LaPd [Cmcm] by r2SCAN with spin–orbit coupling (remark: not checked against measurements) => specific Sharvin conductance, (111) plane 0.653 ×10¹⁵ S/m², orientation-averaged ballistic conductance per unit area 0.606 ×10¹⁵ S/m²
LaRh3Si2 [Imma], r2SCAN structure, axes c < a < b by LAK => specific Sharvin conductance, (001) plane 0.133 ×10¹⁵ S/m², specific Sharvin conductance, (100) plane 0.223 ×10¹⁵ S/m², specific Sharvin conductance, (010) plane 0.164 ×10¹⁵ S/m², specific Sharvin conductance, (110) plane 0.215 ×10¹⁵ S/m², specific Sharvin conductance, (101) plane 0.186 ×10¹⁵ S/m², specific Sharvin conductance, (011) plane 0.145 ×10¹⁵ S/m²